Computed values

Cu3In4Sn (space group P4mm) by rev-vdW-DF2 (remark: doubtful) -> DOS within ~0.2 eV of E_F 0.427 states/eV per atom
IrCo2 intermetallic (space group No. 164), ε = +2.4% along [0001], all other strain components zero by LDA (remark: not the ground state) -> DOS within ~0.2 eV of E_F 1.422 states/eV per atom, average Fermi velocity 3.032 10⁵ m/s, spin polarisation near the Fermi level -11.13 %, largest local spin magnetic moment μ_spin 1.456 Bohr magnetons, E_strain 10.02 meV per atom, uniaxial tensile stress (negative in compression) 11.40 GPa
lanthanum iridium silicide LaIrSi3 (space group No. 107) by PBEsol -> DOS within ~0.2 eV of E_F 0.331 states/eV per atom
thorium manganese silicide ThMn2Si2 (space group No. 139) by LDA (remark: not the ground state) -> DOS within ~0.2 eV of E_F 0.841 states/eV per atom, spin polarisation near the Fermi level -23.62 %, largest local spin magnetic moment μ_spin 1.508 Bohr magnetons [experiment: ordered moment = 1.75 μB (tetragonal, for Mn)]
W3GeV5 (space group Fmm2) by PBE -> DOS within ~0.2 eV of E_F 1.036 states/eV per atom
Mn3FePd3Ni (space group Imm2) by AM05 (remark: not the ground state) -> DOS within ~0.2 eV of E_F 0.836 states/eV per atom, spin polarisation near the Fermi level -61.77 %, largest local spin magnetic moment μ_spin 3.663 Bohr magnetons
tantalum tungsten silicide TaWSi4 (space group No. 65), uniaxially strained by -2.25% along [001] by AM05 -> DOS within ~0.2 eV of E_F 0.241 states/eV per atom
Al3Ni intermetallic (space group No. 221) by PBE -> DOS within ~0.2 eV of E_F 0.470 states/eV per atom, average Fermi velocity 7.236 10⁵ m/s, VRH shear modulus G 35.77 GPa, E_Hill 96.95 GPa, C11 187.9 GPa, C12 73.43 GPa [experiment: Al3Ni (Pnma): Young's modulus = 143 GPa]
Co2PI (space group No. 187), at 5 GPa by PBEsol -> DOS within ~0.2 eV of E_F 0.754 states/eV per atom, average Fermi velocity 3.106 10⁵ m/s
ruthenium tungsten oxide RuWO5 (space group No. 38) by PBEsol -> DOS within ~0.2 eV of E_F 0.246 states/eV per atom
FePdNi2 intermetallic (space group No. 160) by AM05 -> DOS within ~0.2 eV of E_F 1.265 states/eV per atom, average Fermi velocity 2.548 10⁵ m/s, spin polarisation near the Fermi level -70.88 %, largest local spin magnetic moment μ_spin 2.783 Bohr magnetons
Li2PdAg intermetallic (space group No. 225) by r2SCAN -> DOS within ~0.2 eV of E_F 0.251 states/eV per atom, average Fermi velocity 9.577 10⁵ m/s
TiPtSTe3, sheet by PBEsol -> DOS within ~0.2 eV of E_F 0.259 states/eV per atom
Na3Sb (space group Pmm2) by r2SCAN -> DOS within ~0.2 eV of E_F 0.251 states/eV per atom, average Fermi velocity 6.919 10⁵ m/s
Zn3SSe2 (space group P-3m1) by LDA (remark: doubtful) -> DOS within ~0.2 eV of E_F 0.309 states/eV per atom
ruthenium molybdenum silicide RuMo2Si6 (space group No. 164) by WC -> DOS within ~0.2 eV of E_F 0.547 states/eV per atom